## amorphous InGaZnO4 of low density (5.24 g/cm³), Ga atom (bonded to 4 O; 3.73 Å from the defect) at an O vacancy (charge 0; the missing O was bonded to 2 Ga and 2 Zn; nearest metals Ga at 1.5 Å, Ga at 1.6 Å, Zn at 2.5 Å, Zn at 3.3 Å and Zn at 3.6 Å)
HSE06 on r2SCAN geometries results
remark: such values missed their lab check; a learned potential made the glass
NQCC C_Q for Ga-71: -11.9 MHz